Simulation summary

Mg4Mo2O9 [C2/c] by derived from displacements and Berry phases for the dielectric response (r2SCAN) -> mean infrared-active phonon frequency 178 cm^-1